Calculated properties

Compound  Symmetry  Case  Functional  Volume [Å³ per atom]
Ag6TeO6  R-3, #148  -  DFT-PBEsol  14.1
HfZrSi2O8  I-4, #82  -2.4% biaxial strain in the (001) plane  DFT-PBEsol  9.5
Zr2TaRh  Cmmm, #65  -  DFT-PBEsol  18.4
K2NaLiSe2  P-4m2, #115  -  DFT-PBEsol  26.3
SrPdAg4  F-43m, #216  -  DFT-HSE06  20.6
CsRbNa2S2  P4mm, #99  -  DFT-HSE06  29.4
orthorhombic CsSnBr3  -  -  DFT-r2SCAN  37.4
Rb2PdF5  P4/mmm, #123  +2.4% biaxial strain in the (100) plane  SevenNet-l3i5 (machine-learned potential)  21.5